Calculated properties

[transition-state theory on r²SCAN+rVV10] OH-terminated a-SiO2, 4.1 OH/nm², etch step (*O)2SiF(OH) + HF(g) → (*O)SiF2(OH) + *OH (HF breaking the Si-O back bond), initial Si site coordination: 1 F at 1.59 Å + 3 O at 1.59/1.61/1.63 Å, A_cell = 1.45 nm² (remark: this method missed its lab check on barriers; a higher saddle may lie on the way; one patch of a glass that a learned potential made; one site of one small amorphous model; the reference surface relaxed to a lower form; the surface is metastable, as it has a lower form): log10 of the rate per vacant site in s⁻¹ for barrier crossing from the gas phase, 1 Torr and 250 °C = -0.7, log10 of the rate per vacant site in s⁻¹ for barrier crossing from the gas phase, 1 Torr and 600 °C = 0.6, log10 of the rate constant (s⁻¹) from the adsorbed state at 25 °C = -5.6, log10 of the rate constant (s⁻¹) from the adsorbed state at 250 °C = 2.0, log10 of the rate constant (s⁻¹) from the adsorbed state at 600 °C = 6.1
[rev-vdW-DF2] NH2 on Mo(111) (remark: this method missed its lab check): reaction energy of formation from gaseous NH3 and gaseous H2 = -1.22 eV
[DFT (PBEsol)] yttrium monosilicide (space group Cmcm), carbon at an interstitial site (remark: not checked against measurements): relative formation energy of C (most stable site = 0) under extreme Y-rich conditions, at which a native defect forms at no energy cost = 0.99 eV, relative formation energy of C (most stable site = 0) under extreme Si-rich conditions, at which a native defect forms at no energy cost = 0.00 eV, E_f − E_f,min for C sites at mid-range chemical potentials = 0.00 eV
[scalar-relativistic r²SCAN] an isolated pair of neutral Na and Kr atoms, lowest electronic state found, spin-unrestricted: difference between the numbers of majority- and minority-spin electrons at 0.5 Å = 1, difference between the numbers of majority- and minority-spin electrons at 0.6 Å = 1, difference between the numbers of majority- and minority-spin electrons at 0.7 Å = 1, difference between the numbers of majority- and minority-spin electrons at 0.8 Å = 1, difference between the numbers of majority- and minority-spin electrons at 0.9 Å = 1, difference between the numbers of majority- and minority-spin electrons at 1 Å = 1
[transition-state theory on rev-vdW-DF2//r²SCAN+rVV10] clean Cu(111), reaction RuO4 → RuO3* + O* at a full inhibitor layer of 3-hexyne (bound by hexyne → C6H9* + ½ H2; 2.7 per nm²), less one molecule per cell,, supercell area 1.48 nm², p_gas = 10 Pa (remark: not checked against measurements; with estimated vibrations): Arrhenius Ea of the reaction from the adsorbed state at 250 °C = 0.12 eV, log10 of the rate constant from the adsorbed state in s⁻¹ at 250 °C = 12.0, log10(k_rev/s⁻¹) at 250 °C = 10.9, log10 of the gross forward rate per site in s⁻¹ at 250 °C, not corrected for the reverse reaction = 4.3
[r²SCAN-D4//ωB97X-D3(BJ)] the gas-phase dissociative electron attachment e⁻ + Mo(iPr)Cl5 → MoCl5 + iPr⁻ (remark: not checked against measurements): thermodynamic threshold energy at 0 K = 0.87 eV
[r²SCAN-D4//ωB97X-D3(BJ)] gas-phase dissociative ionization e⁻ + n-C3F7OCF=CF2 → CF2OCFCF2⁺ + C2F5 + 2 e⁻, parent molecule: perfluoro(propyl vinyl ether): thermodynamic threshold energy at 0 K = 11.48 eV
[r²SCAN on HSE06 geometries] 4H-carborundum, oxygen atom occupying a carbon lattice site adjacent to oxygen at an interstitial site, 4H polytype, charge +1, spin 1/2, on the hexagonal site of C, about Cs symmetry, nucleus: C with 4 Si at 1.87 to 1.89 Å, 4.68 Å from the atom with the most spin (remark: this charge is never the stable one; in a test radical the isotropic part was over 25% off the all-electron value): isotropic ¹³C hyperfine coupling constant = 19.5 MHz, ¹³C anisotropic hyperfine parameter b (A∥ = a + 2b) = 1.72 MHz